When tetragonal Mn2RhSi (I-4m2) is calculated with r²SCAN, the stabilisation energy of spiral magnetic order with respect to the lowest-energy collinear order is 15.1 meV per magnetic atom, the spin-spiral twist rate q is 249 ° per nm, the spin-spiral period is 14 angstrom and the canting angle from collinear alignment of the spin spiral's closest spins that rotate relative to each other is 44 °. We ran r²SCAN+U on orthorhombic CoMnTiO4 (Imma) and found that its stabilisation energy of spiral magnetic order with respect to the lowest-energy collinear order is 0.7 meV per magnetic atom, its spin-spiral twist rate q is 240 ° per nm, its spin-spiral period is 15 angstrom and its canting angle from collinear alignment of the spin spiral's closest spins that rotate relative to each other is 72 °.